## W substituting for Si at the Σ5 (310)[001] symmetric tilt grain boundary in fluorite NiSi2, one solute atom per 0.92 nm²
r²SCAN results
remark: not checked against measurements; the solute relaxes over 1 Å off that site
segregation energy from its most stable form, off the lattice sites beside an empty Si site, in bulk NiSi2 (negative if bound) (most stable site): -0.72 eV